First-principles data

With r²SCAN+rVV10, we obtain for rhombohedral ScSiTe3 [R-3, #148] a bulk modulus B of 26 GPa.
With r2SCAN meta-GGA, we obtain for CuCrTi2S6 [Cm] a bulk modulus B of 54 GPa.
Calculations on cubic Co7NiSi16 [Fm-3m, #225] with r2SCAN meta-GGA yield a bulk modulus B of 196 GPa.
Calculations on TbP5O14 [P21/c] with r2SCAN meta-GGA yield a bulk modulus B of 64 GPa.
With r²SCAN+rVV10, we obtain for monoclinic CaBi2O4 [C2/m, #12] a bulk modulus B of 37 GPa.
With r²SCAN+rVV10, we obtain for monoclinic KBi2 [P2_1/m, #11] a bulk modulus B of 18 GPa.
Calculations on monoclinic HfTi2N3 [C2/m, #12] with r2SCAN meta-GGA yield a bulk modulus B of 271 GPa.
With r²SCAN+rVV10, we obtain for NaIrSeS [P3m1] a bulk modulus B of 75 GPa.